Calculated properties

When MnCo3Ge2 (space group P-3m1) (double counting: fixed, bands: r2scan, kelvin: 600, wavelength: 5000) is calculated with r²SCAN+DMFT at 600 K with a fixed double counting, paramagnetic, from the conductivity under 0.5 eV, the plasma energy of the conductivity under 0.5 eV by DMFT is 3.48 eV.